Simulation summary

Au1 Si1 Y1 (P63/mmc, hexagonal); r²SCAN; shear modulus μ: 52.3 GPa; E: 135 GPa; Poisson ratio: 0.29; calculated density: 8.40 g/cm³; bulk modulus of elasticity: 100 GPa; A_U: 0.49
Ag1 Au2 Ca3 (Cmmm, orthorhombic); r²SCAN (remark: metallic, and in good metals electrons carry most of the heat); Pugh's ratio B/G: 2.57; longitudinal wave velocity: 3.25 km s⁻¹; transverse sound velocity: 1.64 km s⁻¹; average sound velocity: 1.84 km s⁻¹; Debye temperature: 190 K; minimal lattice thermal conductivity (k_min): 0.44 W/m·K
Au2 Ga2 Sr1 Zn1 (P-3m1, trigonal); r²SCAN; formation energy per atom: -0.49 eV/atom
Cs1 O7 P2 Y1 (P21/c, monoclinic); r2SCAN shifted to the HSE06 gap; 589 nm refractive index along an indicatrix axis inclined at 22° to a: 1.58; RI at 589 nm (along b): 1.60; principal index of refraction at λ = 589 nm with vibration direction 37° from c: 1.60
Ce1 Cl6 Se4 (P-1, triclinic); r2SCAN+rVV10 shifted to the HSE06 gap; computed E_onset − E_g: 0.21 eV; direct absorption onset at α = 10 μm⁻¹: 2.39 eV; direct optical absorption coefficient α at λ = 589 nm: 0.00 per μm; ideal solar cell efficiency η (thickness L = 0.5 μm, direct absorption): 14.1 %
Ag1 Au3 Sr2 Zn4 (P-4m2, tetragonal); r²SCAN; main component V_zz of the EFG tensor at Sr: 1.25 ×10²¹ V/m²; electric field gradient asymmetry η at the strontium nucleus: 0.46; magnitude of the Sr quadrupole coupling constant: 9.24 MHz; position of the highest-frequency peak in the strontium NQR spectrum: 1.51 MHz; main component V_zz of the EFG tensor at Ag: 6.56 ×10²¹ V/m²; electric field gradient asymmetry η at the silver nucleus: 0.00
Ce1 K1 Na1 Se3 (P21/m, monoclinic); r2SCAN+rVV10; mean Bader basin volume V_Bader of K: 20.8 Å3; mean Bader basin volume V_Bader of Na: 10.1 Å3; mean Bader basin volume V_Bader of Ce: 19.9 Å3; mean Bader basin volume V_Bader of Se: 39.8 Å3
Ba8 Cu1 Pd3 (R-3m, rhombohedral); r2SCAN+rVV10; net magnetic moment μ: 0.07 μ_B/atom
Ba2 Sn1 Zn5 (Cmcm, orthorhombic); r²SCAN; atomic volume: 24.9 Å³/atom
C8H14S4 (P-1, triclinic); r2SCAN+rVV10; electron effective mass for density of states calculations: 4.4 m_0; effective density of states for electrons at T = 300 K: 2.3e+20 cm⁻³; E_CB2 − E_CB1: 0.14 eV; hole effective mass m_h*: 15 m_0; valence-band density-of-states effective mass: 10 m_0; effective density of states in the valence band at 300 K: 7.9e+20 cm⁻³
In3 Ir2 Nb3 (P-62m, hexagonal); r²SCAN; formation energy per atom: -0.33 eV/atom
HfTiZn4 (F-43m); r²SCAN; atomic volume: 15.5 Å³/atom
ZnTiF6 (R-3); r²SCAN; elastic stiffness C15: -4.2 GPa
IrSbS4 (C2/m); r2SCAN+rVV10 shifted to the HSE06 gap; computed E_onset − E_g: 0.40 eV; direct absorption onset at α = 10 μm⁻¹: 2.43 eV; direct optical absorption coefficient α at λ = 589 nm: 0.038 per μm; ideal solar cell efficiency η (thickness L = 0.5 μm, direct absorption): 14.9 %
NiIrSi2 (Pmc21); r²SCAN; real part of the relative permittivity at 633 nm: 8.8; Im(ε) at 633 nm: 19
Ir2 Mg1 Na3 O6 (C2/m, monoclinic); HSE06; computed minimum direct energy gap: 1.58 eV